crystal; case; functional; remark; mixing enthalpy ΔH_mix with respect to InSbTe3 and GaSbTe3 in the same 2D structure [meV atom⁻¹]
InGa2Sb3Te9; sheet; LDA; doubtful: the cell and its end members may not have kept one structure; 1.608